TaF<sub>5</sub>* on Si-terminated TaSi<sub>2</sub>(10-12) precovered by CH<sub>3</sub>* at 6.5 nm⁻², 1.53 nm² surface supercell
functional: r2SCAN+rVV10//rev-vdW-DF2
remark: a rough estimate, and no saddle
E<sub>pen</sub> through the adlayer (relative to the gas phase): 0.23 eV